| Formula | Case | Theory | Remark | Result |
|---|---|---|---|---|
| clean TiN(100) | reaction CoCp2 → Co(C5H5)* + C5H5* (CoCp2 = bis(cyclopentadienyl)cobalt), 1.16 nm² surface unit cell | rev-vdW-DF2//r2SCAN+rVV10 | not checked against measurements; a structure isn't fully relaxed; its electronic state is in doubt | annealed-surface reaction energy, separated reactants to adsorbed products -2.64 eV |
| bare ruthenium(0001) | reaction Rh(acac)3 → Rh(acac)2* + acac* (Rh(acac)3 = tris(acetylacetonato)rhodium), 1.57 nm² surface unit cell | rev-vdW-DF2//r2SCAN+rVV10 | not checked against measurements | energy change of reaction from isolated reactants to adsorbed products -3.72 eV |